First-principles data

Formula	Case	Method	Remark	net GPC (Mo, 100 °C) [atoms/nm²]
thermal ALD Mo on Mo(110), pulse sequence MoO₂Cl₂ → HI → H₂	doses: 10 Pa for 2 s then 100 Pa for 10 s then 100 Pa for 10 s, with 5 s purges	a mean-field microkinetic model on optB88-vdW//rev-vdW-DF2 (worse than guessing on published processes)	this model missed its lab check; saturation is unsure, as dense layers rebuild the surface; no growth of Mo, with solid MoI2 favoured; that may be false, as this functional puts deposition too far uphill	0.00